First-principles data

compound  space group  system  functional  remark  result
hydrogen-terminated silicon (100)-(2×1) with one hydrogen atom at each end of every dimer  -  band of the bend of CH bonded to two C and Hf (the 6th highest in wavenumber of 6 such; 2 modes per cell) at the reacting site after the step Si-H* + Hf(MeCp)2Me(OMe) → Si-Hf(MeCp)2(OMe)* + CH4, computational cell 1.2 nm² in area  DFT (PBEsol)  not checked against measurements; the product may have lower forms; rough, from few k-points  I_IR per cell (in-plane, x + y) 210 km/mol
a bilayer of α-In2Se3-type Al2Se3 (fourfold side up) on α-In2Se3-type Al2Se3 (fourfold side down) in AbBcA BaCcB stacking  -  sites lettered from the bottom, anions in capitals  optB86b-vdW  not checked against measurements; sensitive to the choice of valence shells  interlayer spacing d (between the facing atomic planes) 3.234 angstrom
w-AlN  -  N_i–Y_Al, charge +1, spin 1, about C1 symmetry, nucleus: N with 1 N at 1.25 Å, 2 Al at 1.88 to 1.95 Å and 1 Y at 2.39 Å, part of the defect, 1.25 Å from the atom with the most spin  DD-PBE0 on HSE06 geometries  -  ¹⁴N isotropic hyperfine coupling constant 7.42 MHz; ¹⁴N anisotropic hyperfine constant b (A∥ = a + 2b) -9.57 MHz; ¹⁴N quadrupole coupling constant e²qQ/h 1.09 MHz; local spin population from Voronoi analysis 0.685 electrons
O vacancy holding one H in amorphous In-Sn oxide (In:Sn = 9:1)  -  -  HSE06 (relaxed in HSE06)  a learned potential made the glass; not checked against measurements; in r2SCAN it would probably ionise first at most sites  σ(E_m,min) over sites, metal-bound H → OH, q = +1 0.25 eV; lowest single-hop barrier, standard deviation over sites (q = +1, H moves among the metals) 0.67 eV
amorphous LaAlO3  -  reaction Al-O + NH3 → Al-NH2 + H-O of one molecule with one Al-O bond, mean over 3 typical bonds  PBE0-D3(BJ) on r2SCAN+rVV10 geometries  barely checked against measurements; a learned potential made the glass; probably about 0.2 eV too low, to judge by coupled cluster on molecules; the search is unsure in glasses with a metal; at some sites the attacked bond doesn't fully break; at some sites it includes a lasting rearrangement of the glass  TS energy (relative to the isolated molecule and bare glass) 1.97 eV
Ti2N  P42/mnm  interstitial bromine diffusion, highest-lying saddle configuration for diffusion in 3D, bromine neighboured by 6 Ti and 3 N, host nitrogen dislodged from lattice sites  DFT (r2SCAN)  -  minimum Br-Ti distance 2.29 angstrom; minimum Br-N distance 2.70 angstrom; shortest distance from Br to the ideal lattice position of a remaining Ti atom 1.73 angstrom; distance from Br to the nearest N vacancy 2.2 angstrom
reaction Ir(EtCp)(cod)* → Ir(cyclo[CH2CH2CHCHCH2CHCHCH])(EtCp)* + H* on Ir(100)  -  cod: 1,5-cyclooctadiene  r2SCAN+rVV10//rev-vdW-DF2  the same calculation in rev-vdW-DF2 missed its lab check  activation energy (E_a) relative to the adsorbed reactant state 0.46 eV; apparent activation energy relative to the gas-phase reactant -1.77 eV
hydroxylated α-Al2O3(0001), with 15.3 bridging OH per nm²  -  band of the antisymmetric C-H stretch of CH3 bonded to C (mixed with the antisymmetric C-H stretch of CH2 bonded to C and Zn; 2 modes per cell) at the reacting site after the step O-SiMe3* + ZnEt2 → O-ZnEt* + SiMe3Et (earlier: SiMe3(NMe2) binds at O-H and loses NMe2 as HNMe2), 1.4 nm² cell  rev-vdW-DF2  not checked against measurements; the product may have lower forms  IR intensity per cell with the field normal to the surface 58 km/mol
Si on Al's site near the interface of Al2O3 on Si(001)  -  7.1 Å into the amorphous Al2O3 from interface 2, the lower (001) face of Si against Al2O3, at a site bonded to 5 O  DFT (r2SCAN)  one site in one model; shallow levels aren't counted; includes a wider rearrangement of the stack  q for all E_F within the Si band gap 1 e
InGaZnO4 quenched into the amorphous state at 3 K ps⁻¹  -  nearest metal to an H on metal at an O vacancy holding one H (charge -1; with two electrons trapped on metals)  r2SCAN ΔSCF  not checked against measurements; a learned potential made the glass; most sites may ionize in a larger cell; some sites include a lasting rearrangement of the glass; most sites are probably less stable than at charge +1  1σ of the Ga 2p CLS (N = 7 sites with Ga as that atom) 0.29 eV
indium zinc oxide (amorphous, 5 In per 1 Zn)  -  O atom (bonded to 3 In and 1 Zn; 3.15 Å from the defect) at an O vacancy with one H 2.1 Å away (charge -1; as H on metal; the missing O was bonded to 3 In; the metals nearest to the vacant site are In at 1.7 Å, In at 1.8 Å, In at 2.2 Å, In at 3.6 Å and In at 3.9 Å)  DFT (r2SCAN)  such values missed their lab check; a learned potential made the glass; the structure isn't a minimum in HSE06; metals trap two of the electrons, and in HSE06 such forms are almost never as stable as charge +1  oxygen-17 quadrupolar coupling C_Q -0.69 MHz; asymmetry parameter η of the electric field gradient tensor 0.59
clean Mo(110) surface  -  surface Mo atom (bonded to 10 Mo, and to 2 C of the adsorbate; 0.1 Å below the adsorbate-free surface's top heavy atom) beside intact adsorbed Cr(CO)6, surface coverage 0.89 nm⁻²  r2SCAN on r2SCAN+rVV10 geometries  -  Bader effective charge of molybdenum in the ground state 0.35 e; net Bader charge of the core-ionized molybdenum atom, core-hole charge included -0.13 e
gas-phase protolysis Ti(N(CH3)2)3Cp + N2H4 → Ti(N(CH3)2)3(NH2NH) + CpH  -  -  ωB97M-V//ωB97X-D3(BJ)  this method missed its lab check on transition metals' reaction enthalpies  enthalpy change from reactants to products at 298 K 42.9 kJ/mol; reaction Gibbs energy Δ_rG at 100 °C and 1 bar 31.2 kJ/mol; reaction Gibbs energy Δ_rG at 200 °C and 1 bar 28.4 kJ/mol; reaction Gibbs energy Δ_rG at 300 °C and 1 bar 25.6 kJ/mol; reaction Gibbs energy Δ_rG at 400 °C and 1 bar 22.9 kJ/mol
hexagonal MoSe2 (2H, P63/mmc) with 6.25% I occupancy of the Se site (2.0×10²¹ I atoms/cm³)  -  bulk layered host at its undoped r2SCAN+rVV10 lattice constants, regularly spaced neutral dopants, without spin-orbit effects  TASK on r2SCAN+rVV10 geometries  not checked against measurements  total magnetic moment per dopant 0.53 Bohr magnetons; site-projected magnetic moment of I 0.03 Bohr magnetons; mag. moment on the atoms bonded to I 0.61 Bohr magnetons
gaseous SiH2(CF3)  -  name: dihydrido(trifluoromethyl)silicon  binary-encounter-Bethe (BEB) theory on Hartree-Fock orbitals with an ωB97M-V threshold  this method missed its lab check  total electron ionization (EI) cross-section maximum 7.68 Å²
indium gallium oxide (amorphous, 3 In per 1 Ga)  -  In atom (bonded to 6 O; 2.97 Å from the defect) at interstitial H (charge -1; as a hydroxyl; nearest metals Ga at 2.4 Å, In at 2.6 Å, In at 2.7 Å, In at 2.8 Å and In at 2.9 Å)  DFT (r2SCAN)  such values missed their lab check, which had only other elements; a learned potential made the glass; metals trap two of the electrons, and in HSE06 such forms are almost never as stable as charge +1; includes a lasting rearrangement of the glass; the sign means little, as η is near 1  quadrupole coupling constant C_Q of ¹¹⁵In 233 MHz; asymmetry parameter η of the electric field gradient tensor 0.95